anatase TiO2 (001) (bulk I41/amd, free-standing slab, 6 cation layers), 2×2 surface unit cell, area 57 Å², HF adsorbed on both sides, 3 on each; LDA on r2SCAN+rVV10 geometries (remark: not checked against measurements; these methods wrongly put other TiO2 phases below rutile); energy relative to bulk rutile (P42/mnm) and isolated HF at 0 K: -140.3 meV per cation; bulk energy difference ΔE (parent crystal minus P42/mnm rutile): -35.8 meV per cation